Computed values

RPBE//rev-vdW-DF2 run on H2O adsorbed on Ni/Si-terminated NiSi(111) (remark: the same calculation in rev-vdW-DF2 missed its lab check) finished: binding energy to the surface (negative if bound) = -0.21 eV
DFT (LDA) run on wurtzite Al₀.₇₅Sc₀.₂₅N with substitutional Ca on 6.25% of cations, charge-compensated by N vacancies on 2.08% of the N sublattice, zero stress, one Al₃₃Sc₁₂Ca₃N₄₇ special quasirandom structure (SQS), single-domain (remark: not checked against measurements) finished: elastic stiffness coefficient c11 (Voigt notation) = 271 GPa, elastic stiffness coefficient c12 (Voigt notation) = 141 GPa, elastic stiffness coefficient c13 (Voigt notation) = 122 GPa, elastic stiffness coefficient c33 (Voigt notation) = 201 GPa, elastic stiffness coefficient c44 (Voigt notation) = 95 GPa